First-principles data

TiAgAl2 in P4/mmm / HSE06 / density of states N(E) averaged over approximately E_F ± 0.2 eV 0.346 states/eV per atom / average Fermi velocity 6.262 10⁵ m/s
AlB2PAs2 in Imm2 / PBEsol / average volume per atom 15.7 Å3/atom
Mg3Hg2O5 in C2/m / r2SCAN / average of the 6 shortest interatomic distances from the Hg site 2.408 angstrom
cubic ReO3 / PBEsol / λ 0.201 / electron mean free path λ (300 K) 26.43 nm
TaNb4 in I4/mmm / PET-OMAD-S (machine-learned potential) / bulk elastic modulus 153 GPa
NaAg2BiBr4Cl2 in P1 / PBEsol / ε_s 12.3
In3GaP3Sb in Pm / PBEsol / average volume per atom 26.1 Å3/atom
Mg3HgS4 in P-43m, (110) in-plane biaxial strain of +3%, no out-of-plane cell relaxation / r2SCAN / mean distance to the closest neighbouring atom 2.508 angstrom / d_min(S–first shell) 2.492 angstrom / maximum first-shell S–neighbour separation r_max 2.616 angstrom
Ti2Rh in I4/mmm, -3% [001] uniaxial strain / HSE06 / density of states N(E) averaged over approximately E_F ± 0.2 eV 0.302 states/eV per atom / average Fermi velocity 5.489 10⁵ m/s / strain energy per atom 8.655 meV per atom / uniaxial stress σ (positive in tension) -6.434 GPa
Hf3ZrCN3 in Pm-3m / SOGGA / min. optical phonon freq. at Γ (imag. as negative) 154.9 cm^-1
C2H2O4 in P21/c, at 4 GPa / rVV10 / min. optical phonon freq. at Γ (imag. as negative) 96.08 cm^-1
Pd5Ge in C2/m / r2SCAN+SOC / heat of formation -0.28 eV atom⁻¹
Cd6ZnSe7 in R3m / PBEsol / average electron effective mass 0.05 m0
LuCoIrGe2 in I-4m2, -0.75% biaxial strain in the (001) plane / r2SCAN / min. optical phonon freq. at Γ (imag. as negative) 93.82 cm^-1
IrPt2Cu in Pmmm / r2SCAN / bulk elastic modulus 266 GPa
RuSe2 in C2/m, under +1.2% shear between [001] and [010] / r2SCAN+D3(BJ) / strain energy per atom 0.651 meV per atom / τ 0.855 GPa